Computed values

PBEsol run on SrMg4S2O3 (space group Cm) finished: atomic volume = 16 A^3/atom
r2SCAN run on Cu₄Hg₂SiGeS₈ (space group Pm) finished: calculated density = 5.373 g/cm³, average distance from each atom to its closest neighbor = 2.263 Å, unit cell dimension a = 6.290 Å, unit-cell parameter b = 7.658 Å, length of lattice vector c = 6.496 Å, β angle of the conventional unit cell = 90.06 °
MS-PBEl run on MgZr₃ (space group Pmmn) finished: DOS near E_F (about ±0.2 eV) = 0.938 states/eV per atom
r2SCAN run on Pb₄GeCSn₂ (space group R3m) finished: calculated density = 7.400 g/cm³, average distance from each atom to its closest neighbor = 2.591 Å, unit cell dimension a = 4.457 Å, length of lattice vector c = 45.04 Å, average distance from Ge to the nearest atom = 1.923 Å, average distance from C to the nearest atom = 1.923 Å